DFT results

With HSE, we obtain for interstitial H near the interface between nitrided SiO2 and the (11-20) face of 4H-SiC (3.7 Å into the 4H-SiC from interface 1, bonded to 1 C + 1 Si at charge +1, bonded to 3 Si at charge -1) (remark: one site in one model) a total spin magnetisation in charge state -1 of 0.00 μB, a minimum bond length at the H atom (H–Si bond), charge state -1 of 1.748 Å and an intrinsic atomic orbital (IAO) partial charge of H in charge state -1 of -0.29 e.
Calculations on substitutional C on the O site plus added H near the a-SiO2/a-InGaZnO4 heterointerface (interface model 2) (1.9 Å into the amorphous InGaZnO4 from interface 1) with HSE (remark: one site in one model; its depth differs with its charge) yield a total spin magnetisation in charge state -1 of 0.00 μB.
With HSE, we obtain for an N vacancy near the interface of Al0.5Ga0.5N strained in-plane to the GaN(0001) lattice (6.0 Å into the Al0.5Ga0.5N from interface 1, the Ga face, (0001), of GaN against Al0.5Ga0.5N, at a site bonded to 2 Al + 2 Ga) (remark: one site in one model) a total spin magnetisation in charge state -1 of 0.00 μB and a minimum cross-vacancy Al-Ga distance, q = -1 of 2.73 Å.
With HSE, we obtain for an O vacancy decorated with NH near the interface of amorphous HfO2 on amorphous InGaZn4O7 (0.2 Å into the amorphous HfO2 from interface 1) (remark: one site in one model; the passivant doesn't stay bonded at the defect; the defect moves or rebonds away from this site) a total spin magnetisation in charge state +4 of 2 μB and a largest atomic Hirshfeld spin population, on N, charge state +4 of 1.14 μB.
Calculations on O vacancy decorated with 2 F atoms near the amorphous La2O3/amorphous SiO2 interface (1.8 Å into the amorphous La2O3 from interface 1) with HSE (remark: one site in one model) yield a total spin magnetisation in charge state 0 of 0.00 μB.